DFT (r2SCAN) predicts that PtRb4As2 [R-3m, no. 166] has a heat of formation of -0.50 eV atom⁻¹.
DFT (r2SCAN) predicts that Ga2Al5As4Bi3 [R3m, no. 160] has a heat of formation of -0.27 eV atom⁻¹.
DFT-PBEsol predicts that Cd3SSe2 [P3m1] has a heat of formation of -0.57 eV atom⁻¹.
DFT (LDA) predicts that Mn3P4 [Immm, no. 71] (remark: doubtful: it includes the strain energy of another functional's geometry) has a heat of formation of 0.00 eV atom⁻¹.
DFT (r2SCAN) predicts that ordered Hg0.4Zn0.6S0.2Se0.8 [R3m, no. 160] has a heat of formation of -0.58 eV atom⁻¹.
mBEEF gives SrHOCl [P6_3mc, no. 186] (remark: doubtful: it includes the strain energy of another functional's geometry) a heat of formation of -2.37 eV atom⁻¹.
DFT (LDA) gives CsClF6 [R-3m, no. 166] a heat of formation of -1.51 eV atom⁻¹.
r2SCAN+SOC gives Mg3Ir4Si [I4/mmm, no. 139] a heat of formation of -0.50 eV atom⁻¹.
hybrid DFT (HSE06) predicts that RhCsS2 [R3m, no. 160] has a heat of formation of -0.88 eV atom⁻¹.
r2SCAN+D4 gives C7H5NTe5 [P-1, no. 2] a heat of formation of 0.34 eV atom⁻¹.
DFT (LDA) gives Al3Ga3N5P [Pmm2, no. 25] (remark: doubtful: it includes the strain energy of another functional's geometry) a heat of formation of -1.13 eV atom⁻¹.
SevenNet-0 (machine-learned potential) gives ordered Rb0.5Na0.5BiTi2O6 [Amm2, no. 38] a heat of formation of -2.47 eV atom⁻¹.
DFT-PBEsol gives In3BN2As2 [Pmm2] a heat of formation of 0.22 eV atom⁻¹.
rev-vdW-DF2 predicts that MoTa2S4Te2 [P3m1, no. 156] has a heat of formation of -0.86 eV atom⁻¹.
MS-PBEl gives HgPb3Te4 [P1, no. 1] (remark: doubtful: it includes the strain energy of another functional's geometry) a heat of formation of -0.28 eV atom⁻¹.
HSE06+D3(BJ) gives Sn3TaS5Te3 [P3m1, no. 156] (remark: doubtful: it includes the strain energy of another functional's geometry) a heat of formation of -0.31 eV atom⁻¹.
PET-MAD-S 1.6 (machine-learned potential) predicts that AlCdAgTe3 [Cm, no. 8] has a heat of formation of -0.48 eV atom⁻¹.
DFT (LDA) gives Ga5N3Sb2 [R3m, no. 160] (remark: doubtful: it includes the strain energy of another functional's geometry) a heat of formation of -0.40 eV atom⁻¹.
hybrid DFT (HSE06) gives Ti3NP [I4/mcm, no. 140] (remark: doubtful: it includes the strain energy of another functional's geometry) a heat of formation of -1.25 eV atom⁻¹.
hybrid DFT (HSE06) predicts that ZnCoSr2O2Te2 [P3m1, no. 156] has a heat of formation of -1.75 eV atom⁻¹.
DFT (r2SCAN) gives SrLaCu2Ga12 [I4/mmm] a heat of formation of -0.39 eV atom⁻¹.
hybrid DFT (HSE06) predicts that YBa4AsO8 [Cmmm, no. 65] has a heat of formation of -2.71 eV atom⁻¹.
PET-OMAD-S (machine-learned potential) predicts that Ca2GeSe4 [P21/m] has a heat of formation of -1.19 eV atom⁻¹.
DFT-PBEsol gives Al4CuNiCo2 [Amm2, no. 38] a heat of formation of -0.52 eV atom⁻¹.